DFT results

[DFT (PBEsol)] AgNSn (space group No. 186): lowest optical phonon at the zone centre (negative if imaginary) = -41.63 cm⁻¹
[MACE-MPA-0 (machine-learned potential)] Al3PAs2 (space group P3m1): lowest optical phonon at the zone centre (negative if imaginary) = 73.97 cm⁻¹
[SevenNet-l3i5+D3(BJ) (machine-learned potential)] F2I2LiY (space group No. 160): lowest optical phonon at the zone centre (negative if imaginary) = -35.16 cm⁻¹
[DFT (PBE)] Ba3P2SZn (space group No. 123): lowest optical phonon at the zone centre (negative if imaginary) = 31.88 cm⁻¹
[DFT-LDA] Ag2Br6Sn (space group No. 225): lowest optical phonon at the zone centre (negative if imaginary) = -109.2 cm⁻¹
[CHGNet 0.3.0+D3(BJ) (machine-learned potential)] CdI2-type hafnium diselenide: lowest optical phonon at the zone centre (negative if imaginary) = 88.43 cm⁻¹
[PBE+D3(BJ)] InGa3Te4 (space group P3m1): lowest optical phonon at the zone centre (negative if imaginary) = 20.49 cm⁻¹
[rev-vdW-DF2] BN (space group Fmm2), +2% uniaxial strain along [010]: lowest optical phonon at the zone centre (negative if imaginary) = 748.1 cm⁻¹
[SevenNet-0 (machine-learned potential)] GaIn4N6Sc (space group No. 156): lowest optical phonon at the zone centre (negative if imaginary) = 48.42 cm⁻¹
[PET-OMAD-S (machine-learned potential)] AgGaLa2Sb4 (space group No. 115) (remark: doubtful: it relaxed to a cell whose proportions differ from the given one's by over 8%): lowest optical phonon at the zone centre (negative if imaginary) = 30.68 cm⁻¹
[DFT (PBE)] SrHF (strontium hydride fluoride) (space group No. 216) (remark: doubtful): lowest optical phonon at the zone centre (negative if imaginary) = 201.9 cm⁻¹
[PET-OMat-S (machine-learned potential)] Co4Cu2IrNi (space group No. 10): lowest optical phonon at the zone centre (negative if imaginary) = 79.87 cm⁻¹
[MACE-MPA-0+D3(BJ) (machine-learned potential)] wurtzite magnesium telluride, +0.75% biaxial strain in the (0001) plane: lowest optical phonon at the zone centre (negative if imaginary) = 31.98 cm⁻¹
[PET-OMAD-S (machine-learned potential)] cubic perovskite caesium cadmium chloride: lowest optical phonon at the zone centre (negative if imaginary) = 46.91 cm⁻¹
[PET-OMAD-S (machine-learned potential)] trigonal tellurium, +0.75% biaxial strain in the (10-10) plane: lowest optical phonon at the zone centre (negative if imaginary) = 71.27 cm⁻¹
[SevenNet-0+D3(BJ) (machine-learned potential)] ordered LuGa0.5Al0.5O3 (space group No. 8): lowest optical phonon at the zone centre (negative if imaginary) = 30.04 cm⁻¹